Computed values

We ran rVV10 on 2H-WTe2 (P63/mmc) (-0.75% uniaxial strain along [1-100]) and found that its mean transverse strain ε_trans is 0.157 %.
We ran WC on PdNi (R-3m) and found that its magnetic moment per atom is 0.53 μ_B/atom.
When trigonal InGa₂Sb₂As (P3m1, trigonal) (external pressure of 6 GPa) is calculated with r2SCAN, the computed smallest direct gap is 0.640 eV.
When tetragonal KLaZr₂O₆ (I-42m, tetragonal) (+4.5% isotropic strain within the (100) plane) is calculated with PBE, the harmonic average of the effective mass of holes over crystal directions is 1.351 m₀.
We ran RPBE on orthorhombic ordered ZnS₀.₂Se₀.₆Te₀.₂ (Imm2, orthorhombic) (remark: doubtful) and found that its harmonic average of the effective mass of holes over crystal directions is 0.568 m₀.
We ran PBEsol on AlGaAs2 (P-4m2) (-0.8% biaxial strain in the (001) plane) and found that its computed smallest direct gap is 1.098 eV.
We ran r2SCAN on rhombohedral TaV₃N₄ (R-3m, rhombohedral) (external pressure of 1.5 GPa) and found that its mean atomic volume is 9.1 Å^3/atom.
We ran GW (G0W0 from PBE) on orthorhombic KNbO₃ (shear strain of +1.5% between the [100] and [010] directions) and found that its computed smallest direct gap is 4.067 eV.